GGA-PBEsol predicts that zinc-blende-type GaN alloyed with Ca and Ta at cation fractions of 33.3% and 16.7%, respectively (σ = 0, single SQS configuration, Ga₂₄Ca₁₆Ta₈N₄₈) (remark: not checked against measurements) has an a-axis length of 4.794 Å.